Calculated properties

Crystal  Case  Theory  Remark  Result
AlN(10-10), with one NH2 on each top Al and one H on each top N  band of the wag of NH2 bonded to Al and Hf (mixed with the twist of NH2 bonded to Al and Hf; one mode per cell) at the reacting site after the step N-H* + HfCl4 → N-HfCl3* + HCl, 0.9 nm² cell  DFT (PBEsol)  not checked against measurements; the product may have lower forms; rough, from few k-points  IIR per cell (in-plane, x + y) 130 km/mol
β-Si3N4(0001) functionalized with NH2 at 6.0/nm² and NH at 6.0/nm²  band of the symmetric N-H stretch of hydrogen-bonded NH2 bonded to Si (mixed with the N-H stretch of weakly hydrogen-bonded NH bonded to two Si; one mode per cell) at the reacting site after the step N-H* + N-Hf(NH2)3* → (N)2Hf(NH2)2* + NH3 (earlier: HfCl4 binds at N-H and loses Cl as HCl, then NH3 replaces the grafted group's Cl with NH2, releasing HCl (three times)), in-plane cell area of 1.5 nm²  rev-vdW-DF2  not checked against measurements; the product may have lower forms  per-cell infrared absorption intensity for light polarized normal to the surface 11 km/mol
Ru(0001), with a quarter layer of O in hcp hollows (2×2)  band of the antisymmetric C-H stretch of CH3 bonded to Al and Ru (one mode per cell) at the reacting site after the step AlMe3 → AlMe2* + Me*, 1.0 nm² cell  rev-vdW-DF2  not checked against measurements; the product may have lower forms  per-cell infrared absorption intensity for light polarized normal to the surface 0.0 km/mol
hydrogen-terminated silicon (100)-(2×1) with one hydrogen atom at each end of every dimer  band of the skeletal bend at Si bonded to C, two O and Si (mixed with the skeletal bend at CH2 bonded to two C; the lower in wavenumber of 2 such; one mode per cell) at the reacting site after the step Si-H* + Si(nPr)(OMe)3 → Si-Si(nPr)(OMe)2* + MeOH, in-plane cell area of 1.2 nm²  DFT (PBEsol)  not checked against measurements; the product may have lower forms; less sure, as it couples to atoms that were held  per-cell infrared absorption intensity for light polarized normal to the surface 0.0 km/mol